First-principles data

Within RPA@PBEsol, L12 NiPt3 [Pm-3m] (remark: doubtful: it includes the strain energy of another functional's geometry) is found to have an E_f of -0.10 eV atom⁻¹.
Li2RaGeSe4 [I-42m] was studied in r2SCAN+D3(BJ)-ATM, where its E_f equals -1.32 eV atom⁻¹.
Bi2Sb4O8Te [P-1] was studied in r2SCAN, where its E_f equals -1.18 eV atom⁻¹.
Within PET-MAD-S 1.6 (machine-learned potential), CdHgZn2S4 [P-42m] is found to have an E_f of -0.76 eV atom⁻¹.
CaMgPd2Ga2 [P-3m1] was studied in MS2, where its E_f equals -0.67 eV atom⁻¹.
Within SCAN, SrIrNi [Imma] (remark: doubtful: it includes the strain energy of another functional's geometry) is found to have an E_f of -0.19 eV atom⁻¹.
ZrPt2In [Fm-3m] was studied in RPA@r2SCAN, where its E_f equals -0.89 eV atom⁻¹.
PtNiAl2 [Cm] was studied in PBEsol, where its E_f equals -0.77 eV atom⁻¹.
Pt5Ga [Cmmm] was studied in r2SCAN+rVV10 (remark: doubtful: it includes the strain energy of another functional's geometry), where its E_f equals -0.30 eV atom⁻¹.
Within PBEsol, Ag2Hg4B2Se3S5 [P1] is found to have an E_f of -0.21 eV atom⁻¹.
InAlGa2As2Sb2 [Pm] was studied in PBEsol, where its E_f equals -0.18 eV atom⁻¹.
Within optB86b-vdW, Sr3SSe2 [P-3m1] is found to have an E_f of -2.22 eV atom⁻¹.
Within LDA, Sn3MgO4 [Amm2] (remark: doubtful: it includes the strain energy of another functional's geometry) is found to have an E_f of -1.79 eV atom⁻¹.
Within vdW-DF, TiVW2N2 [Imm2] is found to have an E_f of -0.76 eV atom⁻¹.
Within PET-OMat-S+D3(BJ) (machine-learned potential), Rb2BaThSe4 [P2/m] is found to have an E_f of -1.69 eV atom⁻¹.
Within HSE06, Mg2Zn2S3Se [R3m] is found to have an E_f of -1.24 eV atom⁻¹.
Within PBEsol, Ta2W2Nb [C2/m] is found to have an E_f of -0.05 eV atom⁻¹.
Within HSE06, ScRhCuZn [F-43m] is found to have an E_f of -0.58 eV atom⁻¹.
RbTlGeCl5Br [Imm2] was studied in rSCAN (remark: doubtful: it includes the strain energy of another functional's geometry), where its E_f equals -1.32 eV atom⁻¹.
Within HSE06, Ta2GaB [P63/mmc] is found to have an E_f of -0.61 eV atom⁻¹.
Within MS2, CsAlSi [P-6m2] is found to have an E_f of -0.05 eV atom⁻¹.
Within LDA, MgLaYAl [F-43m] is found to have an E_f of -0.27 eV atom⁻¹.
Within PET-MAD-S 1.6 (machine-learned potential), Li4CuNCl2 [Immm] is found to have an E_f of -1.22 eV atom⁻¹.
Zr5TiZn2In4 [I4/mmm] was studied in PBEsol, where its E_f equals -0.32 eV atom⁻¹.